Computed values

substitutional N on the O site in amorphous In-Zn-O (In:Zn = 1:5) (4-fold O site, pre-defect distances 2.00/2.11 Å to Zn and 2.15/2.21 Å to In) was studied in r2SCAN (remark: a learned potential made the glass; not checked against measurements, and a related check on crystals missed; one site in one model), where its (+/-) defect level above the top of the valence band equals 0.83 eV. Within HSE06, a B_O center in cubic scandia (Ia-3, no. 206) (remark: the host's gap may be too narrow) is found to have a (3+/2+) defect level above the top of the valence band of 3.95 eV, a (3+/2+) defect level below the bottom of the conduction band of 1.76 eV, an acceptor ionization energy (0/-) of 4.28 eV, a (0/-) defect level below the bottom of the conduction band of 1.43 eV, a (-/3-) defect level above the top of the valence band of 5.30 eV and a (-/3-) defect level below the bottom of the conduction band of 0.41 eV. substitutional Cl at the S site in a freestanding 2H-WS2 monolayer under a tensile biaxial strain of 2% was studied in rev-vdW-DF2 (remark: depends on the cell's size; a carrier spreads over the cell; such values missed their lab check), where its (+/0) defect level above the top of the valence band equals 1.01 eV, its donor ionization energy (+/0) equals 0.44 eV and its ε(+1/0) − E_vac equals -4.86 eV. lithium ad-atom on a single freestanding sheet of 2H-phase WSe2 was studied in r²SCAN+rVV10 (remark: depends on the cell's size; a carrier spreads over the cell; such values missed their lab check), where its (+/0) defect level above the top of the valence band equals 1.30 eV, its donor ionization energy (+/0) equals 0.40 eV and its ε(+1/0) − E_vac equals -4.04 eV.